Calculated properties

H₃PO₄-mediated Sc–O bond scission in the Sc₂O₃ model cluster ScF₂(H₂O)-OSc(OH)₂(H₂O) in water, explicit solvation by 3 further H2O, 1 mol dm⁻³ etchant, mechanism in which the metal first coordinates the new ligand / ωB97M-V/SMD//B3LYP-D4 (remark: this method missed its lab check; the metal has fewer neighbors than in many solids, so may react far more easily than its film; the metal may hold too few waters; ωB97M-V's barriers on metals are below measured ones; forms with a further bridge, which can be much lower, were left out) / free energy of activation ΔG_act (25 °C, max. rise from reactants or any prior minimum): 46.3 kJ mol⁻¹ / log10 of the reaction rate per bond in 1/s from the Eyring equation at 25 °C with 1 M etchant: 4.7
rupture of the Si-B bond between SiH₂(OH) and BH₃ in the monoanionic boron-doped silicon cluster by the NH₂O⁻ anion in water, reactants plus 3 explicit H2O, etchant conc. 1 M, direct non-adduct route / DLPNO-CCSD(T)/CBS//B3LYP-D4 plus ωB97M-V/SMD solvation (remark: this method missed its lab check; continuum solvation is poor at so high a charge) / free energy of activation ΔG_act (25 °C, max. rise from reactants or any prior minimum): 128.4 kJ mol⁻¹ / log10 of the reaction rate per bond in 1/s from the Eyring equation at 25 °C with 1 M etchant: -9.7
the aqueous cleavage of the B-O bond of B(OH)2-OSi(OH)3 (a cluster model of borosilicate glass) by acid hydrolysis with H3O⁺, 4 further explicit waters, etchant at 1 mol/L, an alternative to the lowest path found, associative path / LC-ωPBE-D3(BJ)/SMD//B3LYP-D4 (remark: this method missed its lab check; probably too high, as the hydronium must stay beside the bond) / free energy of activation ΔG_act (25 °C, max. rise from reactants or any prior minimum): 65.1 kJ mol⁻¹
hydrolysis of the Si–F bond of Si(OH)₃-F in water, 1 additional explicit water molecule(s), neat water, associative pathway / PBE0-D3(BJ)/SMD//B3LYP-D4 (remark: this method missed its lab check) / free energy of activation ΔG_act (25 °C, max. rise from reactants or any prior minimum): 95.1 kJ mol⁻¹ / log₁₀(k_TST/s⁻¹) per bond (pure H₂O, 25 °C): -3.9